Calculated properties

## Ga2ZnGeO6 [R3, rhombohedral], temperature: 300, carriers: electrons, doping: 19
r2SCAN results
electron deformation potential: 10.50 eV
high-frequency dielectric constant used as input to AMSET: 4.1
static dielectric constant used in AMSET: 15.0
polar phonon effective energy ħω_eff: 74 meV
P-wave modulus (AMSET input): 360 GPa

## Cs2Ni3S4 (cesium nickel sulfide) [Fmmm, orthorhombic], temperature: 600, bands: hse06, carriers: electrons, doping: 21
strained cells' levels (r²SCAN, without spin-orbit coupling) results
electron deformation potential: 0.3 eV

## ordered Cd0.8Zn0.2Te [I-4, tetragonal], temperature: 300, bands: hse06, carriers: electrons, doping: 19
strained cells' levels (r²SCAN, without spin-orbit coupling) results
electron deformation potential: 5.6 eV

## platinum diiodide (PtI2) [C2/m, monoclinic], temperature: 300, carriers: electrons, doping: 19
r2SCAN results
electron deformation potential: 1.2 eV
high-frequency dielectric constant used as input to AMSET: 6.8

## ZB gallium(III) arsenide, temperature: 300, bands: hse06, carriers: electrons, doping: 19
strained cells' levels (r²SCAN, without spin-orbit coupling) results
electron deformation potential: 9.0 eV

## sulvanite-type copper vanadium telluride [P-43m, cubic], temperature: 300, bands: hse06, carriers: electrons, doping: 19
strained cells' levels (r²SCAN, without spin-orbit coupling) results
electron deformation potential: 1.3 eV

## SnRbSiH [P3m1, trigonal], temperature: 300, bands: hse06, carriers: electrons, doping: 19
strained cells' levels (r²SCAN, without spin-orbit coupling) results
electron deformation potential: 6.4 eV

## AgScSe2 (silver scandium selenide) [R-3m, rhombohedral], temperature: 600, bands: hse06, carriers: electrons, doping: 19
strained cells' levels (r²SCAN, without spin-orbit coupling) results
electron deformation potential: 1.5 eV